DFT results

compound  symmetry  case  method  remark  result
Cr4GaB4  Pmmn  -  DFT-r2SCAN  -  magnetic moment 0.00 Bohr magnetons per atom
Sc2Ga4O9  P63/mcm  -  DFT-HSE06  -  calculated direct band gap 4.53 eV; calculated Eg^SOC 4.53 eV
(103) Cd14TiTe16 surface  P-42m  -  r²SCAN+rVV10  -  E_surf 0.41 J/m2
Ta2WAu  P4/nmm  -  DFT-PBEsol  -  volume 16.9 Å^3/atom
CuSc3O6  R-3  neutral O vacancy defect, O-rich  DFT-r2SCAN  -  E_f 2.41 eV
CaYAlSi  Amm2  -  DFT-PBEsol  -  enthalpy of formation -0.53 eV/atom
(103) Hf2Ta4Rh7Sb7 surface  P1  -  DFT-r2SCAN  may be polar  E_surf 1.79 J/m2
CuBeGaSe3  Cc  -  r²SCAN+rVV10  -  calculated band gap 1.34 eV
LaCu16Ga8Al7Te32  P1  non-spin-polarized  HSEsol  -  volume 27.0 Å^3/atom
NdNi4Si  Cmmm  -  DFT-r2SCAN  -  volume 13.8 Å^3/atom
LaPaO4  Pbcm  -  DFT-HSE06  -  calculated band gap 4.70 eV
Ta17Se3S4  C2/m  -  r²SCAN+rVV10  -  theoretical density 13.46 g cm⁻³; formation energy with respect to competing phases 58 meV atom⁻¹; cohesive energy 7.28 eV/atom; density of states at the Fermi level 0.52 per eV per atom
(001) NbVO5 surface  P4/n  slab: large  the study of adsorption in HSE06+D4 (starting from r²SCAN's structures)  -  HSE06+D4 adsorption energy of hydrogen -0.62 eV
Li13Nb16O32  P-3m1  -  DFT-r2SCAN  -  rigidity modulus 75 GPa; Young's modulus of elasticity 187 GPa
Mo2ReSi  P42/mmc  -  vdW-DF-cx  -  theoretical density 11.78 g cm⁻³; formation energy with respect to competing phases 92 meV atom⁻¹; density of states at the Fermi level 0.53 per eV per atom
Hf4Ru3Rh  Im-3m  -  DFT-r2SCAN  -  theoretical density 13.74 g cm⁻³; cohesive energy 7.08 eV/atom; density of states at the Fermi level 0.486 per eV per atom